Simulation summary

HISS run on H at an interstitial site in amorphous In-W oxide (In:W = 14:1 at. ratio), electron chemical potential at the CBM, ½H2 as the reservoir (remark: a learned potential made the glass; the activation energy is too high, to judge by measurements on In-Ga-Zn oxides) finished: standard deviation among samples of the sum E_f(most stable site) + long-range Em, charge +1 = 0.12 eV
HSE06 run on Ga vacancy near the interface between Al2SiO5 and GaN(0001), 6.1 Å into GaN from interface 1, Ga-polarity (0001) face of GaN touching Al2SiO5, 4 bonds to N (remark: one site in one model; the defect moves or rebonds away from this site; this method missed its lab check) finished: (+2/0) charge transition level above the VBM of GaN = 1.22 eV, E_CBM(GaN) − ε(+2/0) = 1.99 eV, (+2/0) charge transition level above the a-Al2SiO5 VBM = 2.00 eV, EC − Et (+2/0, a-Al2SiO5) = 3.71 eV
r2SCAN run on Hf(10-11) slab in P6_3/mmc, 17.0 Å slab model cut between planes separated by 2.02 Å, atomic positions optimized in a (1×1) cell (remark: r2SCAN probably overstates the clean faces' magnetism) finished: WF = 4.1 eV; vs lab value: Hf (cubic, Im-3m): work function 3.53 eV (high-temperature phase, wire heated in vacuum, thermionic emission)
optB88-vdW on rev-vdW-DF2 geometries run on pristine NiAl(110), ordered monolayer of the phosphonic acid C4H11O3P (R-PO(OH)2 → RPO3H* + ½ H2, R = butyl), 3.46 × 10¹⁴ molecules/cm², 2 per cell (remark: not checked against measurements) finished: per-molecule reaction energy ΔEr (from the uncoated surface and gaseous reactant, ΔEr < 0 favorable) = -2.83 eV
HSE06 run on antiferrodistortive TiSrO3, Cu-for-Ti substitution (CuTi), μ_tot(q = +2) = 1 μB, μ_tot(q = +1) = 0 μB (remark: a lower electronic state was found; depends on the cell's size; may include a distortion of the host itself; from an extrapolated curve; such values missed their lab check) finished: structural relaxation energy of the q = +2 state from the atomic positions of the q = +1 state = 1.08 eV, dimensionless Huang–Rhys coupling constant S for the defect relaxing in charge state +2 from its charge +1 geometry = 28
r2SCAN run on TiN in Fm-3m, ordered C-for-N substitution (1 per 8 N sites), neutral Ti8N7C cell of symmetry Fm-3m, in tension along [100], other stresses relaxed (remark: not checked against measurements; earlier instabilities weren't tested; the pure host has one before its peak) finished: theoretical tensile strength, taken at the first true-stress peak = 31.6 GPa, nominal tensile strain at the stress maximum = 15 %
r²SCAN with HSE06 band edges run on ordered inverse spinel SnZn2O4 in P4_122, Mg-for-Sn substitution (MgSn) finished: E_ZPL (hole capture, initial charge -2) = 1.75 eV
transition-state theory on HSE06-D3(BJ)//r²SCAN+rVV10 run on hydroxylated monoclinic HfO2(-111), with 2.3 terminal OH, 2.3 bridging OH and 2.3 H2O per nm², reaction O-H* + AlMe3 → O-AlMe2* + CH4 (first ligand exchange), 1.31 nm² cell (remark: r2SCAN+rVV10 missed its lab check on barriers; other bonds change too) finished: common logarithm of the rate constant in s⁻¹ for the adsorbed reactant to cross the barrier at 100 °C = 7.5, common logarithm of the rate constant in s⁻¹ for the adsorbed reactant to cross the barrier at 200 °C = 8.8, common logarithm of the rate constant in s⁻¹ for the adsorbed reactant to cross the barrier at 300 °C = 9.6, common logarithm of the rate constant in s⁻¹ for the adsorbed reactant to cross the barrier at 400 °C = 10.2
r²SCAN+rVV10//rev-vdW-DF2 run on reaction TaH3Cp2* → TaH3(Cp)* + (Cp)* on N-terminated ε-TaN(10-11) (remark: the same calculation in rev-vdW-DF2 missed its lab check; an adsorbate's ring lies on the surface, and has nearly left its metal; it probably has a faster way to split) finished: activation energy (Ea) relative to the adsorbed reactant state = 0.58 eV
HSE06 run on ordered In0.25Al0.75P in P-43m, vanadium-for-Al substitution, chemically ordered alloy (remark: this method missed its lab check) finished: maximum stable charge state = 1 e, minimum stable charge state = -1 e
r2SCAN run on non-crystalline In-Ga oxide of metal composition In:Ga = 3:1, O atom (bonded to 3 In and 1 Ga; to 2 In and 1 Ga without the defect; 3.21 Å from the defect) at an O vacancy with one H 3.7 Å away (charge -1; as H on metal; the missing O was bonded to 2 In and 1 Ga; the metals nearest to the vacant site are In at 2.0 Å, In at 2.0 Å, In at 3.4 Å, In at 3.4 Å and In at 3.5 Å) (remark: such values missed their lab check; a learned potential made the glass; metals trap two of the electrons, and in HSE06 such forms are almost never as stable as charge +1) finished: ¹⁷O quadrupole coupling constant (C_Q) = -2.56 MHz, ηQ = 0.85
r²SCAN on HSE06 geometries run on diamond cubic Si, W at a substitutional site (WSi), charge -1, spin 1/2, about D2d symmetry, nucleus: Si with 4 Si at 2.35 to 2.36 Å, 7.71 Å from the atom with the most spin, mean of 4 alike (remark: the isotropic part lacks core polarization) finished: isotropic ²⁹Si hyperfine parameter A_iso = -3.03 MHz, A_dip(²⁹Si) (A∥ = A_iso + 2A_dip) = -0.21 MHz
BEEF-vdW on rescaled rev-vdW-DF2 geometries run on single Sn dopant replacing a host atom 2.3 Å under the Ru(10-11) surface (remark: the same calculation in rev-vdW-DF2 missed its lab check on pure metals) finished: energy to substitute tin for ruthenium, with solid α-tin and solid ruthenium as reservoirs = 0.90 eV, segregation energy relative to the equivalent site 4.4 Å below the surface (negative if this site is favored) = 0.21 eV
r²SCAN+rVV10 run on amorphous SiO2 with 4.1 OH per nm², loss peak (mostly the O-H stretch of OH bonded to Si; the higher in wavenumber of 2 such) in the infrared difference spectrum (after less before, reacting groups only, field normal to the surface, 20 cm-1 line width) of the step O-H* + Si(nPr)(OMe)3 → O-Si(OMe)3* + C3H8, 1.5 nm² cell (remark: not checked against measurements; one small patch, and a learned potential made the glass; the product may have lower forms) finished: integrated IR intensity of a single line as high as the loss peak, per cell = 60 km/mol
optB88-vdW//rev-vdW-DF2 run on reaction CH3* → CH2* + H* on Si-terminated NiSi2(111) precovered with 3.5 CH3 per nm², lateral cell area: 1.15 nm² (remark: the same calculation in rev-vdW-DF2 missed its lab check on clean surfaces' barriers) finished: activation energy (Ea) relative to the adsorbed reactant state = 1.74 eV, reverse Ea relative to isolated adsorbed products = 0.86 eV, coverage-induced shift of the transition-state energy from its clean-surface value, both relative to the gas phase = -0.03 eV
DD-PBE0 on HSE06 geometries run on wurtzite GaN, defect pair of a Zn-for-Ga substitution and a Mg-for-Ga substitution (ZnGa–MgGa), charge -1, spin 1/2, about C1 symmetry, nucleus: Ga with 4 N at 1.93 to 1.95 Å, 3.64 Å from the atom with the most spin (remark: the isotropic part lacks core polarization) finished: ⁶⁹Ga isotropic hyperfine coupling = -22.9 MHz, ⁶⁹Ga anisotropic hyperfine parameter b (A∥ = a + 2b) = 0.41 MHz